Computed values

1. Fe6Co5Ni (Cmmm, no. 65), +1% biaxial strain parallel to (001), zero out-of-plane strain: CHGNet 0.3.0 (machine-learned potential) (remark: doubtful: it relaxed to a cell whose proportions differ from the given one's by over 8%) strain energy 2.223 meV atom⁻¹, average in-plane stress (tensile positive) 3.129 GPa
2. open-framework elemental silicon (Si24) (Cmcm, no. 63), -2.25% biaxial strain parallel to (001): spline MEAM (force field) strain energy 15.57 meV atom⁻¹, average in-plane stress (tensile positive) -5.126 GPa